DFT results

* LaCoB (space group P4/nmm): r2SCAN+rVV10 orbital-resolved DOS at EF for La 5d (eV⁻¹ per La atom) 0.84, orbital-resolved DOS at EF for La 4f (eV⁻¹ per La atom) 0.077, orbital-resolved DOS at EF for Co 3d (eV⁻¹ per Co atom) 0.34, orbital-resolved DOS at EF for B 2p (eV⁻¹ per B atom) 0.14
* NaPbCuS2 (space group P2/c, #13): r2SCAN meta-GGA E(VB) − E(VB−1) 0.63 eV